Task: estimate the PBEsol on HSE06 geometries result for the Mg-Mg pair (Mg_Si–Mg_Si) in 4H-silicon carbide [P6_3mc, #186] (4H polytype, charge -1, spin 3/2, on the hexagonal site of Si and the quasi-cubic site of Si, about C1 symmetry, nucleus: C with 3 Si at 1.82 to 1.84 Å and 1 Mg at 2.09 Å, 3.24 Å from the atom with the most spin).
Answer: isotropic HFCC for ¹³C 7.06 MHz, b(¹³C) (where A∥ = a + 2b) 4.24 MHz and net spin within the atom's Voronoi cell 0.153 electrons

Task: estimate the r²SCAN on HSE06 geometries result for In on C's site in C [Fd-3m] (charge 0, spin 1/2, about C3v symmetry, nucleus: C with 4 C at 1.52 to 1.54 Å, 3.66 Å from the atom with the most spin, mean of 3 alike) (remark: in a test radical the isotropic part was over 25% off the all-electron value).
Answer: isotropic HFCC for ¹³C 7.22 MHz and b(¹³C) (where A∥ = a + 2b) 1.76 MHz